amorphous Si2N2O with 1.7 NH2, 3.4 OH and 3.4 NH per nm², reaction NH2* + H2O → OH* + NH3 (surface group's replacement), slab area 1.18 nm² per cell by transition-state theory on RPBE//r2SCAN+rVV10 (remark: not checked against measurements; its edge-sharing tetrahedra may be unusually reactive; one patch of a glass that a learned potential made) -> log10 of the rate of crossing the barrier in s⁻¹ (from the gas at 1 Torr, per free site, 100 °C) -11.5, log10 of the rate of crossing the barrier in s⁻¹ (from the gas at 1 Torr, per free site, 200 °C) -8.8, log10 of the rate of crossing the barrier in s⁻¹ (from the gas at 1 Torr, per free site, 300 °C) -7.0, log10 of the rate of crossing the barrier in s⁻¹ (from the gas at 1 Torr, per free site, 400 °C) -5.7, log10 of the rate constant of crossing the barrier in s⁻¹ (from the adsorbed state, 100 °C) -3.0, log10 of the rate constant of crossing the barrier in s⁻¹ (from the adsorbed state, 200 °C) 0.3
the gas-phase protolysis BBr3 + PH3 → BBr2PH2 + HBr by transition-state theory with Eckart tunneling on CCSD(T)//ωB97X-D3(BJ) (remark: the same calculation in ωB97M-V missed its lab check on rates; its basis overbinds saddles with such heavy atoms, so the barrier is probably too low) -> log10 of the rate constant in cm³ molecule⁻¹ s⁻¹ (100 °C, high-pressure limit) -28.8, log10 of the rate constant in cm³ molecule⁻¹ s⁻¹ (200 °C, high-pressure limit) -25.5, log10 of the rate constant in cm³ molecule⁻¹ s⁻¹ (300 °C, high-pressure limit) -23.3, log10 of the rate constant in cm³ molecule⁻¹ s⁻¹ (400 °C, high-pressure limit) -21.6
zircon (ZrSiO₄), Hᵢ defect, charge -1, C2h symmetry, atom: the defect's H, with 2 Si as neighbours by r2SCAN -> bond angle Si-H-Si 180 degrees
amorphous InGaO_x (In/Ga = 1/5), Ga atom (bonded to 5 O; 3.56 Å from the defect) at an O vacancy (charge +2; the missing O was bonded to 3 Ga; nearest metals Ga at 2.1 Å, Ga at 2.5 Å, Ga at 2.8 Å, Ga at 3.1 Å and Ga at 3.2 Å) by HSE06 on r2SCAN geometries (remark: such values missed their lab check; a learned potential made the glass) -> quadrupole coupling C_Q of ⁷¹Ga -24.2 MHz